{"compound": "MgY₄In₃", "system": "(100)-cut slab, around 10 Å thick, {110} surface in the parent cubic setting, substitutional Pb on the outermost In sites", "method": "HSE12s", "computed E_gap [eV]": 0.00}
{"compound": "YNi2Zn4", "system": "(100) film, about 10 Å thick (on the ordered crystal's own axes), with Mg for the outermost Zn", "method": "r2SCAN meta-GGA", "computed E_gap [eV]": 0.00}
{"compound": "RbLiPdF₆", "space_group": "#149", "method": "WC", "computed E_gap [eV]": 2.17}
{"compound": "TaV₅W₆", "system": "(001)-cut slab, ~13 Å thick ({110} of the parent cubic lattice)", "method": "HSE06 hybrid DFT", "computed E_gap [eV]": 0.00}